Calculated properties

[DFT-r2SCAN] LiInSe2 [P-4m2, #115]: direction-averaged hole mass mh (harmonic mean) = 0.488 mₑ
[GAM] Sn4GeTe5 [R-3m, #166] (remark: doubtful): direction-averaged hole mass mh (harmonic mean) = 0.072 mₑ
[DFT-PBEsol] CsPbBiF6 [P312, #149] (remark: doubtful): direction-averaged hole mass mh (harmonic mean) = 2.970 mₑ
[mBEEF] Pb2HfZrO6 [R3, #146] (remark: doubtful: it relaxed to a cell whose proportions differ from the given one's by over 8%): direction-averaged hole mass mh (harmonic mean) = 0.735 mₑ, ΔH_mix relative to PbHfO3 (R-3) and PbZrO3 (R-3) = 0.381 meV per atom
[DFT-r2SCAN] SrZn2O3 [Cmmm, #65] (remark: doubtful): direction-averaged hole mass mh (harmonic mean) = 0.888 mₑ
[DFT-PBEsol] LiLu2NbO6 [R3, #146] (remark: doubtful): direction-averaged hole mass mh (harmonic mean) = 2.143 mₑ
[DFT-r2SCAN] Ag2HfWO6 [R-3, #148]: direction-averaged hole mass mh (harmonic mean) = 2.054 mₑ
[DFT-r2SCAN] TiGe3C4 [P3m1, #156]: direction-averaged hole mass mh (harmonic mean) = 0.499 mₑ
[DFT-PBEsol] BeCd4S2Se3 [R3m, #160]: direction-averaged hole mass mh (harmonic mean) = 0.258 mₑ, G_Hill = 9.88 GPa, Hill-averaged Young's modulus = 28.03 GPa, C11 = 63.41 GPa, C12 = 54.56 GPa
[DFT-PBEsol] PbNb2O6 [C2/m, #12]: direction-averaged hole mass mh (harmonic mean) = 0.716 mₑ, G_Hill = 44.09 GPa, Hill-averaged Young's modulus = 114.7 GPa, Poisson's ratio νH in the Hill approximation = 0.301, vL (polycrystal) = 5.016 km s⁻¹; vs experiment: PbNb2O6 (Amm2): Young's modulus = 40 GPa (poled ceramic); PbNb2O6 (phase not stated): longitudinal speed of sound = 3300 m/s (ceramic)
[BEEF-vdW] MgAs3P [Pc, #7] (remark: doubtful: the gap is so narrow that the bands may be inverted): direction-averaged hole mass mh (harmonic mean) = 0.296 mₑ
[optPBE-vdW] LaScCu2O2Te2 [P4mm, #99] (remark: doubtful): direction-averaged hole mass mh (harmonic mean) = 0.414 mₑ
[DFT-r2SCAN] Mg5STe4 [R3m, #160]: direction-averaged hole mass mh (harmonic mean) = 0.545 mₑ
[DFT-PBEsol] NaAlSbH [R3m, #160] (remark: doubtful): direction-averaged hole mass mh (harmonic mean) = 0.254 mₑ
[GLLB-SC] BaSr3Te2Br4 [Pm]: direction-averaged hole mass mh (harmonic mean) = 0.886 mₑ
[DFT-PBEsol] Ti2Ni2InSb [I-42d] (remark: doubtful): direction-averaged hole mass mh (harmonic mean) = 0.949 mₑ
[DFT (LDA)] Te2O2I7F [P1, #1] (remark: doubtful): direction-averaged hole mass mh (harmonic mean) = 0.961 mₑ
[AM05] InAl4PAs4 [R3m, #160]: direction-averaged hole mass mh (harmonic mean) = 0.246 mₑ
[HLE17] Bi4SeTe5 [C2/m, #12]: direction-averaged hole mass mh (harmonic mean) = 0.232 mₑ
[PBEsol+D3(BJ)] SrZn2P2 [P-3m1, #164], at 3 GPa: direction-averaged hole mass mh (harmonic mean) = 0.214 mₑ
[TASK] BeHg2Zn2Se5 [I-4m2]: direction-averaged hole mass mh (harmonic mean) = 0.272 mₑ
[DFT-PBEsol] BaAu2O2 [I41/amd]: direction-averaged hole mass mh (harmonic mean) = 0.358 mₑ, G_Hill = 9.43 GPa, Hill-averaged Young's modulus = 27.07 GPa, C11 = 90.07 GPa, C12 = 35.31 GPa, C13 = 69.89 GPa
[DFT-PBEsol] CaAc2O4 [I4/mmm, #139] (remark: doubtful): direction-averaged hole mass mh (harmonic mean) = 0.891 mₑ
[DFT-PBEsol] CsBeSb [P-6m2]: direction-averaged hole mass mh (harmonic mean) = 0.306 mₑ, G_Hill = 22.19 GPa, Hill-averaged Young's modulus = 54.00 GPa, C11 = 81.40 GPa, C12 = 23.10 GPa